Computed values

reaction Ti(CH3CH(CH3)O)4(NH2)* → Ti(CH3CH(CH3)OH)(CH3CH(CH3)O)3(NH)* on N/Ti-terminated TiN(100) by harmonic transition-state theory on rev-vdW-DF2 (remark: this method missed its lab check on barriers) → log10 of the forward rate constant in s⁻¹ (200 °C) -2.5, log10 of the forward rate constant in s⁻¹ (300 °C) 0.3, log10 of the forward rate constant in s⁻¹ (400 °C) 2.2, log10 of the backward rate constant in s⁻¹ (300 °C) 11.0
O on an outer site of N in free-standing monolayer WSi2N4 by HSE (remark: such sites, shapes and spins missed their lab check) → net spin moment (charge +1) 0.0 μB, distance from the O atom to its nearest neighbour, Si (charge +1) 1.80 Å, Bader charge of the O atom (charge +1) -1.70 e, net spin moment (charge 0) 1 μB, distance from the O atom to its nearest neighbour, Si (charge 0) 1.69 Å, Bader charge of the O atom (charge 0) -1.75 e
zinc-blende GaAs (F-43m), Bi on As's site, neutral, 1e20 defects/cm³ by HSE06 (partly with r²SCAN force constants) + T-matrix and Boltzmann transport (remark: the same calculation in r2SCAN missed its lab check) → reduction of the lattice thermal conductivity at 300 K 45 %, added thermal resistivity at 300 K 17 m K/kW
InGaZnO4 in a low-density amorphous state at 5.24 g/cm³, O atom (bonded to 3 In and 1 Zn; 3.80 Å from the defect) at an O vacancy holding one H (charge +1; as H on metal; the missing O was bonded to 2 In and 1 Zn; nearest metals In at 2.0 Å, In at 2.1 Å, Zn at 2.2 Å, Zn at 3.1 Å and Ga at 3.2 Å) by HSE06 on r²SCAN geometries (remark: such values missed their lab check; a learned potential made the glass) → quadrupole coupling C_Q of ¹⁷O 4.28 MHz
S_Si at the CoSi2(111)/Ru(0001) coincidence interface (Si-terminated CoSi2), solute replaces Si, solute–interface distance 2.5 Å, concentration 1 atom per 0.86 nm², surface meshes matched 7:13, azimuthal rotation 5.2°, epitaxial strains in Ru of 2% and 2% by r²SCAN (remark: not checked against measurements; an idealized interface, with no sites tried inside the Ru) → segregation energy from a substitutional site in bulk CoSi2 (negative if bound) 0.27 eV
aqueous cleavage of the Si-Si bond of SiH2(OH)-SiH2CH3 (a cluster model of carbon-doped silicon) by HF, with 3 extra explicit water molecules and 1 M etchant, via an associative route by DLPNO-CCSD(T)/CBS//B3LYP-D4 plus ωB97M-V/SMD solvation (remark: this method missed its lab check; the change with temperature is unreliable) → log10 of the Eyring rate per bond in s⁻¹ (80 °C, 1 mol/L of etchant) -5.5
HfO2 (P42/nmc), Nb on Hf's site, with the pure elements as reservoirs by r²SCAN with HSE06 band edges (remark: not checked against measurements) → formation energy with Fermi level in mid gap 2.44 eV, most stable charge with Fermi level in mid gap 1 e
Mg-Zr co-doped wurtzite GaN with 25% Mg and 25% Zr on the cation sites, relaxed lattice parameters and positions (zero stress), one Ga24Mg12Zr12N48 SQS, no configurational averaging by LDA (remark: the same calculation in r2SCAN+rVV10 missed its lab check) → optical permittivity perpendicular to c 6.30, optical permittivity along c 6.52
cyclo-CH2CH2CH2CHCHCH adsorbed on Rh(211) by r²SCAN+rVV10//rev-vdW-DF2 (remark: the same calculation in rev-vdW-DF2 missed its lab check; the slab's lower magnetic state isn't used) → formation energy (against CH4(g) and H2(g)) 3.82 eV
Si(CH3)2(N(C(CH3)(NCH3))(CH3)) adsorbate on a Cu(111) slab by RPBE//rev-vdW-DF2 (remark: the same calculation in rev-vdW-DF2 missed its lab check) → formation energy (against CH4(g), NH3(g), SiH4(g) and H2(g)) 6.53 eV
the reaction CHOH* → COH* + H* on Si-terminated tetragonal WSi2(112) by rev-vdW-DF2 → C-H distance in the transition state (breaking bond) 1.56 Å, magnitude of the transition state's imaginary frequency (rigid slab) 708 cm-1, net Bader charge on the adsorbate in the transition state -1.48 e, zero-point correction to the forward barrier -0.15 eV
HfCl4 on an initially clean (111) surface of CoSi2, topmost layers Si-Co-Si, non-dissociative adsorption, θ = 0.91 nm⁻² by vdW-DF2 (remark: at best metastable, as a reacted form is lower in r2SCAN+rVV10) → shortest bond from adsorbate Hf to surface Co 2.78 Å
diamond cubic Si (Fd-3m), Cu on Si's site, charge -2, spin 1/2, about Cs symmetry, nucleus: Si with 4 Si at 2.36 to 2.37 Å, 3.94 Å from the atom with the most spin, mean of 2 alike by PBEsol on HSE06 geometries → net spin on the atom (in its Voronoi cell) 0.026 electrons
formation of HCl* and OH* from H2O* and Cl* on the (001) facet of β-Mo2N terminated by both molybdenum and nitrogen by harmonic transition-state theory on optB88-vdW//rev-vdW-DF2 (remark: the same calculation in rev-vdW-DF2 missed its lab check on barriers) → log10 of the backward rate constant in s⁻¹ (300 °C, per site at unit coverages) 12.8
Be-doped rock-salt MgO (5 Be replacing Mg in 16 formula units), stress-free P1 structure, one SQS configuration by GGA-PBEsol (remark: not checked against measurements) → theoretical band gap 4.59 eV
gas-phase reaction [YI3]2 → 2 YI3 by a collision-limit estimate on ωB97M-V//PBE0-D3(BJ) (remark: not checked against measurements) → log10 of an upper bound on the high-pressure rate constant in s⁻¹ (200 °C) -3.4, log10 of an upper bound on the high-pressure rate constant in s⁻¹ (300 °C) 0.5, log10 of an upper bound on the high-pressure rate constant in s⁻¹ (400 °C) 3.3